{"compound": "BrLuMoO4", "space_group": "P-1, #2", "method": "PET-OMAD-S (machine-learned potential)", "remark": "without LO-TO splitting", "highest-frequency Γ mode without LO–TO splitting [cm^-1]": 913}
{"compound": "Si4VW3", "space_group": "Pmmm, #47", "method": "r2SCAN meta-GGA", "formation energy per atom [eV per atom]": 0.09}
{"compound": "BaHN", "space_group": "I4mm, #107", "method": "HSE06 hybrid DFT", "calculated bandgap [eV]": 2.67}
{"compound": "BeS4TeZn4", "space_group": "R3m, #160", "method": "HISS", "calculated bandgap [eV]": 1.59}